Formula; System; Theory; Remark; Piezoelectric constant e33 [C/m²]; Piezoelectric constant e31 [C/m²]; Piezoelectric constant e15 [C/m²]; Piezoelectric constant e31,f of a clamped film [C/m²]
wurtzite GaN with Mg on 12.5% of the cation sites and W on 4.17% of the cation sites; stress-free, one quasi-random Ga40Mg6W2N48 cell, single domain; LDA; not checked against measurements; 1.03; -0.46; -0.28; -0.78